crystal, system, theory, remark, initial-state O 1s core-level shift (CLS) from the mean O binding energy in the defect-free film [eV]
low-density amorphous structure of InGaZnO4 at 5.24 grams per cubic centimetre, "O atom (neighbours Ga at 1.85 Å (which has 4 O), Zn at 1.95 Å (4 O), In at 2.01 Å (5 O)), melt-quench model no. 6, without defects", DFT (r2SCAN), not checked against measurements; a learned potential made the glass, -0.61